Calculated properties

Calculations on orthorhombic SnTa8 (Immm) with r2SCAN yield an elongation of the Wulff shape of 1.1, a flatness of the equilibrium crystal shape of 1, a Wulff area ratio A_{hkl}/A_total for the dominant form of 28 %, a weighted surface energy of the Wulff shape of 2.32 J/m^2, a ΔE_f (5 nm particle) of 0.321 eV atom⁻¹ and an equilibrium crystal shape (ECS) sphericity Ψ of 0.95.

With r2SCAN+rVV10, we obtain for rhombohedral Zn15Ho2Li2 (R-3m) an elongation of the Wulff shape of 1, a flatness of the equilibrium crystal shape of 1.069, a Wulff area ratio A_{hkl}/A_total for the dominant form of 23 %, a weighted surface energy of the Wulff shape of 1.40 J/m^2, a ΔE_f (5 nm particle) of -0.129 eV atom⁻¹ and an equilibrium crystal shape (ECS) sphericity Ψ of 0.97.

With r2SCAN+rVV10, we obtain for rhombohedral CuK5Sb2 (R-3m) an elongation of the Wulff shape of 1.08, a flatness of the equilibrium crystal shape of 1, a Wulff area ratio A_{hkl}/A_total for the dominant form of 66 %, a weighted surface energy of the Wulff shape of 0.33 J/m^2 and a ΔE_f (5 nm particle) of -0.381 eV atom⁻¹.

With r2SCAN+rVV10, we obtain for trigonal Bi2Mg2Ca (P-3m1) an elongation of the Wulff shape of 1.09, a flatness of the equilibrium crystal shape of 1, a Wulff area ratio A_{hkl}/A_total for the dominant form of 88 %, a weighted surface energy of the Wulff shape of 0.533 J/m^2, a ΔE_f (5 nm particle) of -0.560 eV atom⁻¹ and an equilibrium crystal shape (ECS) sphericity Ψ of 0.84.

Calculations on Fe5Zn3 (Cmmm) with r2SCAN yield an elongation of the Wulff shape of 1.02, a flatness of the equilibrium crystal shape of 1.03, a Wulff area ratio A_{hkl}/A_total for the dominant form of 42 %, a weighted surface energy of the Wulff shape of 1.942 J/m^2, a ΔE_f (5 nm particle) of 0.193 eV atom⁻¹ and an equilibrium crystal shape (ECS) sphericity Ψ of 0.95.

With r2SCAN, we obtain for orthorhombic IrTi5 (Cmmm) an elongation of the Wulff shape of 1.05, a flatness of the equilibrium crystal shape of 1.03, a weighted surface energy of the Wulff shape of 2.06 J/m^2, a ΔE_f (5 nm particle) of -0.099 eV atom⁻¹ and an equilibrium crystal shape (ECS) sphericity Ψ of 0.96.

Calculations on orthorhombic GaAu (Pnma) with r2SCAN yield an elongation of the Wulff shape of 1.08, a flatness of the equilibrium crystal shape of 1.139, a Wulff area ratio A_{hkl}/A_total for the dominant form of 36 %, a weighted surface energy of the Wulff shape of 0.82 J/m^2, a ΔE_f (5 nm particle) of -0.105 eV atom⁻¹ and an equilibrium crystal shape (ECS) sphericity Ψ of 0.95.

With r2SCAN, we obtain for tetragonal HfMg2Sc2 (I4/mmm) an elongation of the Wulff shape of 1, a flatness of the equilibrium crystal shape of 1.41, a Wulff area ratio A_{hkl}/A_total for the dominant form of 34 %, a weighted surface energy of the Wulff shape of 1.12 J/m^2, a ΔE_f (5 nm particle) of 0.182 eV atom⁻¹ and an equilibrium crystal shape (ECS) sphericity Ψ of 0.90.

With r2SCAN+rVV10, we obtain for yavapaiite-type BaGeP2O8 an elongation of the Wulff shape of 1.08, a flatness of the equilibrium crystal shape of 1.227, a Wulff area ratio A_{hkl}/A_total for the dominant form of 53 %, a weighted surface energy of the Wulff shape of 0.93 J/m^2, a ΔE_f (5 nm particle) of -2.514 eV atom⁻¹ and an equilibrium crystal shape (ECS) sphericity Ψ of 0.89.

With r2SCAN+rVV10, we obtain for rhombohedral In2Ti2N (R-3m) an elongation of the Wulff shape of 1, a flatness of the equilibrium crystal shape of 1.28, a Wulff area ratio A_{hkl}/A_total for the dominant form of 54 %, a weighted surface energy of the Wulff shape of 1.189 J/m^2, a ΔE_f (5 nm particle) of -0.805 eV atom⁻¹ and an equilibrium crystal shape (ECS) sphericity Ψ of 0.87.

Calculations on CaScAs (I4/mmm) with r2SCAN yield an elongation of the Wulff shape of 1, a flatness of the equilibrium crystal shape of 1.508, a Wulff area ratio A_{hkl}/A_total for the dominant form of 44 %, a weighted surface energy of the Wulff shape of 0.73 J/m^2, a ΔE_f (5 nm particle) of -0.981 eV atom⁻¹ and an equilibrium crystal shape (ECS) sphericity Ψ of 0.88.

With r2SCAN, we obtain for orthorhombic Sc6SiS4 (Cmcm) an elongation of the Wulff shape of 1.18, a flatness of the equilibrium crystal shape of 1.05, a Wulff area ratio A_{hkl}/A_total for the dominant form of 51 %, a weighted surface energy of the Wulff shape of 0.939 J/m^2, a ΔE_f (5 nm particle) of -1.574 eV atom⁻¹ and an equilibrium crystal shape (ECS) sphericity Ψ of 0.88.